Mo9Pd2Pt (C2/m) / PBEsol / K0: 266 GPa
trigonal Te2Th (P-3m1) / r2SCAN+D4 / K0: 19 GPa
tetragonal AlRe5V3W (I4/mmm) / r2SCAN / K0: 302 GPa
hexagonal CoCu3Hf3Si2 (P-62m) / r2SCAN+rVV10 / K0: 162 GPa